Computed values

Task: estimate the GGA-PBEsol result for triclinic Hg4Zn4SeSTe6 [P1, no. 1].
Answer: mixing energy relative to Hg2Zn2STe3 and Hg2Zn2SeTe3 in the Cm structure -0.021 meV atom⁻¹